Calculated properties

Task: estimate the DFT (r2SCAN) result for a (10-10)-oriented surface of Zr5Sb3N (No. 193) (remark: on (10−10), with the saddle 0.13 eV below the gas).
Answer: r2SCAN E_act for surface dissociation of H2 (gas-phase initial state) 0 eV

Task: estimate the DFT (r2SCAN) result for BaHfN2 (P4/nmm).
Answer: energy cost of the most favourable interchange of two atoms of different species 3.20 eV

Task: estimate the DFT (r2SCAN) result for a (110)-oriented surface of Mg2AgGa3 (No. 25) (remark: perhaps lowered by a distortion).
Answer: surface energy γ 0.67 J m-2

Q: What does r2SCAN+rVV10 give for NiIn3 (Pnma)?
A: The bulk elastic modulus is 83 GPa.

Task: estimate the the study of a defect (r2SCAN, against HSE06's band edges) result for Pb(Ti) in Ti3SnO8 (No. 71).
Answer: defect formation energy at mid-gap under the most favorable growth conditions 1.32 eV and ΔHf of the defect at EF = E_VBM + Eg/2 on its energetically preferred site, in its most favorable growth limit 1.32 eV

Task: estimate the DFT (r2SCAN) result for a (02-21)-oriented surface of AgAu (No. 166).
Answer: vacuum work function 4.64 eV

Q: What does DFT (r2SCAN) give for Y5Pt2O12 (No. 12)?
A: The volume per atom is 13.3 Å^3/atom.

Task: estimate the DFT (r2SCAN) result for a (011)-oriented surface of SrBi2 (No. 11).
Answer: vacuum work function 4.02 eV

Task: estimate the DFT (r2SCAN) result for Mg14ZnAl (No. 187).
Answer: magnetization M 0.00 μ_B/atom

Q: What does DFT (r2SCAN) give for a (011)-oriented surface of Hf2TiN2 (No. 71)?
A: The surface energy γ is 2.25 J m-2.

Q: What does DFT (r2SCAN) give for the (310) surface of Sr5Fe5O14 (C2/m)?
A: The surface energy γ is 1.18 J m-2.

Q: What does hybrid DFT (HSE06) give for Ag8Al7BO16 (No. 164)?
A: The ΔHf is -1.84 eV/atom.

Task: estimate the DFT (r2SCAN) result for a (010)-oriented surface of Mn3Pd5 (No. 65).
Answer: surface energy γ 1.68 J m-2

Task: estimate the RPBE result for a (001)-oriented surface of Pt5InGe (No. 123) (slab: large).
Answer: ΔE_H (RPBE) -0.34 eV, ΔE_S (RPBE) -1.731 eV and RPBE adsorption energy difference E_ads(H) − E_ads(S) 1.39 eV

Q: What does DFT (r2SCAN) give for the (10-10) surface of D019 Fe3Ge (P63/mmc)?
A: The surface energy γ is 1.47 J m-2.

Q: What does DFT (r2SCAN) give for La27RuIr17 (No. 1) (remark: the magnetic order is undecided)?
A: The site magnetic moment (max.) is 0.02 μ_B, the volume magnetization μ0M is 0.01 T and the abs((N_↑ − N_↓)/(N_↑ + N_↓)) at EF is 20 %.

Q: What does DFT (r2SCAN) give for a (100)-oriented surface of LiSrYS3 (No. 12)?
A: The VBM depth below vacuum is 5.39 eV.

Task: estimate the HSE06+D3 result for LiAgV2O4F4 (No. 13).
Answer: ΔHf -2.38 eV/atom

Q: What does DFT (r2SCAN) give for the (10-10) surface of Ti3SiC2 (P63/mmc)?
A: The hydrogen adsorption energy calculated with the r²SCAN functional is -0.089 eV.

Task: estimate the DFT (r2SCAN) result for a (11-1)-oriented surface of Bi11SbF36 (No. 5).
Answer: surface energy γ 0.48 J m-2

Task: estimate the r2SCAN+U result for V(O)^× in double perovskite La2MgTiO6.
Answer: change in total supercell magnetisation on introducing a vacancy 0.00 μ_B

Task: estimate the DFT (r2SCAN) result for RbSm2CuSe4 (Cmcm).
Answer: volumetric mass density 5.79 g/cm³ and ΔE vs. competing phases -25 meV atom⁻¹

Q: What does r2SCAN+rVV10 give for a (111)-oriented surface of fluorite-type SrCl2?
A: The VBM depth below vacuum is 7.58 eV.

Task: estimate the DFT (r2SCAN) result for a (10-11)-oriented surface of Sr10O(PO4)6 (No. 143).
Answer: surface energy γ 0.84 J m-2